cubic V(100)/tetragonal NbAs(001) interface
functional: r²SCAN+rVV10
remark: the work of separation and contact potential missed their lab checks
work of separation: 3.00 J/m²
contact potential: -0.69 eV

melt-quenched amorphous Si70N30 (at.%, mass density 2.268 g cm⁻³)
functional: r2SCAN meta-GGA
remark: a learned potential made the glass
static dielectric constant: 12.547

Cd2AsCl2 (P2_1/c), Cl vacancy defect, site 4e at 0.42 0.2 0.92
functional: r²SCAN+rVV10 with HSE06 band edges
emission width at 300 K (hole capture at charge -3): 0.39 eV

MgPt4Zn8 (I4/mmm)
functional: r2SCAN meta-GGA
field gradient Vzz (Pt): -18.7 ×10²¹ V/m²
field gradient's asymmetry (Pt): 0.16

GaAs(001) covered by Zn
functional: r2SCAN meta-GGA
interface energy: 0.45 J/m²

Fr2AuOH (P2_1/m), 197Au Mössbauer spectroscopy
functional: r²SCAN+rVV10
quadrupole splitting (Au): -0.28 mm/s
field gradient Vzz (Au): -2.54 ×10²¹ V/m²
field gradient's asymmetry (Au): 0.51

La2Cu4AuGa3 (P-4m2), 197Au Mössbauer spectroscopy
functional: r2SCAN meta-GGA
quadrupole splitting (Au): 2.33 mm/s
field gradient Vzz (Au): 21.9 ×10²¹ V/m²
field gradient's asymmetry (Au): 0.00

Fe3Pd6Pt (P2_1/m)
functional: r2SCAN meta-GGA
field gradient Vzz (Pt): -5.42 ×10²¹ V/m²
field gradient's asymmetry (Pt): 0.94